DFT results

When orthorhombic ordered Ta₀.₅Nb₂.₅Cd₂ (space group Cmmm) is calculated with PET-MAD-S 1.6 (machine-learned potential), the isotropic shear modulus μ (Hill approximation) is 41.55 GPa, the polycrystalline Young's modulus (Hill) is 110.1 GPa, the Γ-point frequency of the computational cell's topmost phonon branch is 214.5 cm⁻¹, the Ta₃Cd₂–Nb₃Cd₂ mixing energy (I4/mmm endmembers as reference) is -1.274 meV/atom, the Poisson's ratio (Hill) is 0.325 and the aggregate compressional wave velocity VP is 4.122 km/s.
We ran PET-OMAD-S (machine-learned potential) on cubic AgCaGaMg (space group F4̄3m) and found that its isotropic shear modulus μ (Hill approximation) is 18.63 GPa, its polycrystalline Young's modulus (Hill) is 49.47 GPa, its elastic stiffness constant C11 is 61.49 GPa, its elastic stiffness constant C12 is 40.89 GPa, its elastic stiffness constant C44 is 27.69 GPa and its Poisson's ratio (Hill) is 0.327.
When orthorhombic AsAuCs₂ (space group Cmcm) is calculated with PBEsol, the isotropic shear modulus μ (Hill approximation) is 6.15 GPa, the polycrystalline Young's modulus (Hill) is 16.53 GPa, the Poisson's ratio (Hill) is 0.344, the aggregate compressional wave velocity VP is 2.013 km/s, the transverse sound velocity vt of the polycrystalline aggregate is 0.981 km/s and the Debye temperature (elastic) is 100.4 K.
When hexagonal Co₁₂Cu₃Pd (space group P6̄m2) is calculated with PET-OMat-S (machine-learned potential), the isotropic shear modulus μ (Hill approximation) is 74.79 GPa, the polycrystalline Young's modulus (Hill) is 196.2 GPa, the elastic stiffness constant C11 is 296.3 GPa, the elastic stiffness constant C12 is 141.5 GPa, the elastic stiffness constant C13 is 94.78 GPa and the elastic stiffness constant C33 is 311.0 GPa.
We ran MEAM (force field) on rhombohedral CoFe₃Mn₃ (space group R3m) (remark: not the ground state) and found that its isotropic shear modulus μ (Hill approximation) is 45.81 GPa, its polycrystalline Young's modulus (Hill) is 125.6 GPa, its elastic stiffness constant C11 is 244.0 GPa, its elastic stiffness constant C12 is 127.3 GPa, its elastic stiffness constant C13 is 112.1 GPa and its elastic stiffness constant C33 is 263.5 GPa.
We ran SevenNet-l3i5 (machine-learned potential) on rhombohedral Co₂Ni₃Pt₂ (space group R3m) and found that its isotropic shear modulus μ (Hill approximation) is 72.43 GPa, its polycrystalline Young's modulus (Hill) is 194.3 GPa, its elastic stiffness constant C11 is 331.4 GPa, its elastic stiffness constant C12 is 167.5 GPa, its elastic stiffness constant C13 is 128.0 GPa and its elastic stiffness constant C33 is 330.2 GPa.
We ran SevenNet-0 (machine-learned potential) on orthorhombic AuNi₂Ta (space group Fmmm) and found that its isotropic shear modulus μ (Hill approximation) is 57.04 GPa, its polycrystalline Young's modulus (Hill) is 158.2 GPa, its Poisson's ratio (Hill) is 0.387, its aggregate compressional wave velocity VP is 4.602 km/s, its transverse sound velocity vt of the polycrystalline aggregate is 1.975 km/s and its Debye temperature (elastic) is 275.3 K.
We ran MACE-MPA-0+D3(BJ) (machine-learned potential) on monoclinic ClIZr (space group C2/m) and found that its isotropic shear modulus μ (Hill approximation) is 18.74 GPa, its polycrystalline Young's modulus (Hill) is 46.70 GPa and its Poisson's ratio (Hill) is 0.246.
When monoclinic P₂Sb₂Sc₅Se (space group C2/m) is calculated with PET-OMat-S (machine-learned potential), the isotropic shear modulus μ (Hill approximation) is 46.07 GPa, the polycrystalline Young's modulus (Hill) is 115.5 GPa, the Γ-point frequency of the computational cell's topmost phonon branch is 307.8 cm⁻¹, the Sc₅Sb₄Se–Sc₅P₄Se mixing energy (I4/m endmembers as reference) is 44.74 meV/atom, the Poisson's ratio (Hill) is 0.254 and the aggregate compressional wave velocity VP is 5.484 km/s.
We ran PET-OMat-S (machine-learned potential) on orthorhombic AlGa₂Ni (space group Cmcm) and found that its isotropic shear modulus μ (Hill approximation) is 33.83 GPa, its polycrystalline Young's modulus (Hill) is 90.86 GPa, its Poisson's ratio (Hill) is 0.343, its aggregate compressional wave velocity VP is 4.751 km/s, its transverse sound velocity vt of the polycrystalline aggregate is 2.324 km/s and its Debye temperature (elastic) is 315.7 K.
We ran SevenNet-l3i5 (machine-learned potential) on orthorhombic GeHfNb₃Si₂V₂ (space group Amm2) and found that its isotropic shear modulus μ (Hill approximation) is 59.47 GPa, its polycrystalline Young's modulus (Hill) is 158.4 GPa, its Γ-point frequency of the computational cell's topmost phonon branch is 369.0 cm⁻¹, its Nb₃Hf₃GeSi₂–Nb₃V₃GeSi₂ mixing energy (P6̄2m endmembers as reference) is -1.099 meV/atom, its Poisson's ratio (Hill) is 0.332 and its aggregate compressional wave velocity VP is 5.469 km/s.
We ran r2SCAN on tetragonal KLiTe (space group P4/nmm) and found that its isotropic shear modulus μ (Hill approximation) is 12.81 GPa, its polycrystalline Young's modulus (Hill) is 31.94 GPa, its elastic stiffness constant C11 is 42.50 GPa, its elastic stiffness constant C12 is 8.25 GPa, its elastic stiffness constant C13 is 14.03 GPa and its elastic stiffness constant C33 is 31.97 GPa.
We ran PBEsol on rhombohedral Cl₆Rb₃Ti (space group R3̄) and found that its isotropic shear modulus μ (Hill approximation) is 4.02 GPa, its polycrystalline Young's modulus (Hill) is 11.14 GPa, its elastic stiffness constant C11 is 29.10 GPa, its elastic stiffness constant C12 is 15.34 GPa, its elastic stiffness constant C13 is 10.05 GPa and its elastic stiffness constant C33 is 20.34 GPa.
When monoclinic Rh₈VW₃ (space group C2/m) is calculated with PET-MAD-S 1.6 (machine-learned potential), the isotropic shear modulus μ (Hill approximation) is 94.88 GPa, the polycrystalline Young's modulus (Hill) is 249.4 GPa, the Γ-point frequency of the computational cell's topmost phonon branch is 238.9 cm⁻¹, the WRh₂–VRh₂ mixing energy (I4/mmm endmembers as reference) is 4.834 meV/atom, the Poisson's ratio (Hill) is 0.315 and the aggregate compressional wave velocity VP is 5.030 km/s.
When tetragonal Al₂MgPt₅ (space group I4/mmm) is calculated with EAM (force field) (remark: doubtful: it relaxed to a cell whose proportions differ from the given one's by over 8%), the isotropic shear modulus μ (Hill approximation) is 53.90 GPa, the polycrystalline Young's modulus (Hill) is 149.0 GPa, the elastic stiffness constant C11 is 265.3 GPa, the elastic stiffness constant C12 is 194.3 GPa, the elastic stiffness constant C13 is 184.3 GPa and the elastic stiffness constant C33 is 250.3 GPa.
We ran PET-MAD-S 1.6 (machine-learned potential) on monoclinic Se₅Y₆Zn (space group C2/m) and found that its isotropic shear modulus μ (Hill approximation) is 38.02 GPa, its polycrystalline Young's modulus (Hill) is 96.54 GPa, its Poisson's ratio (Hill) is 0.270, its aggregate compressional wave velocity VP is 4.635 km/s, its transverse sound velocity vt of the polycrystalline aggregate is 2.603 km/s and its Debye temperature (elastic) is 296.9 K.